{"compound": "AgYTe2", "space_group": "P-421m", "system": "interstitial H", "method": "r2SCAN+rVV10, against HSE06's band edges", "defect's donor level, below the conduction-band bottom [eV]": 0.78, "interstitial hydrogen's acceptor level above the valence-band top [eV]": 0.67, "defect's deepest level, from the nearer band edge [eV]": 0.67}
{"compound": "La2N", "space_group": "R-3m", "method": "r²SCAN", "net moment [μB/atom]": 0.26}